{"formula": "ScMgSi6", "sg": "P4/mmm", "xc": "LDA", "remark": "doubtful: it includes the strain energy of another functional's geometry", "formation energy [eV/atom]": -0.05}
{"formula": "WSe3", "sg": "P-42_1m", "xc": "LDA", "remark": "doubtful: it includes the strain energy of another functional's geometry", "formation energy [eV/atom]": 0.26}